We ran transition-state theory on r2SCAN+rVV10 on the reaction HfI4 → HfI3* + I* on clean tungsten (110) surface (1.13 nm² cell, gas at 10 Pa) (remark: this method missed its lab check on sticking probabilities; other bonds change too) and found that its log kb (base 10, backward reaction, s⁻¹) at 250 °C is 9.4.
When the reaction O-H* + HfCl4 → O-HfCl3* + HCl at a full inhibitor layer of trimethoxy(propyl)silane (bound by Si(nPr)(OMe)3 + H* → SiC5H13O2* + CH4O; 1.8 per nm²) on O-covered TiN(111) (1 ML O in the sites the next N layer would occupy), 1/3 of the O carrying H (1.62 nm² cell, gas at 10 Pa) is calculated with transition-state theory on optB88-vdW//r2SCAN+rVV10 (remark: not checked against measurements; an unconfirmed saddle; other bonds change too; with estimated vibrations), the log kb (base 10, backward reaction, s⁻¹) at 250 °C is 7.5.
We ran transition-state theory on rev-vdW-DF2//r2SCAN+rVV10 on the reaction Ru(C6H6)(chd) → C12H13Ru* + H* (by C-H scission; Ru(C6H6)(chd) = (benzene)(1,3-cyclohexadiene)ruthenium) at a full inhibitor layer of acetylacetone (enol) (bound by Hacac → C5H7O2* + ½ H2; 2.5 per nm²), less one molecule per cell, on clean ruthenium (0001) surface (1.57 nm² cell, gas at 10 Pa) (remark: not checked against measurements; a spectator ligand has slipped on or left its metal; its electronic state is in doubt; with estimated vibrations) and found that its log kb (base 10, backward reaction, s⁻¹) at 250 °C is 7.9.
We ran transition-state theory on optB88-vdW//r2SCAN+rVV10 on the reaction [C5H7O2]* + HfCp2Me2 → Me* + [C5H7O2]Hf(C5H5)2Me* (HfCp2Me2 = bis(cyclopentadienyl)dimethylhafnium) at a full inhibitor layer of acetylacetone (enol) (bound by Hacac + OH* → C5H7O2* + H2O; 3.3 per nm²) on amorphous HfO2 with 6.7 OH per nm² (1.19 nm² cell, gas at 10 Pa) (remark: not checked against measurements; a higher saddle may lie on the way; a product has no bond to the surface, and might desorb; an unconfirmed saddle; one patch of a glass that a learned potential made; with estimated vibrations) and found that its log kb (base 10, backward reaction, s⁻¹) at 250 °C is 1.0.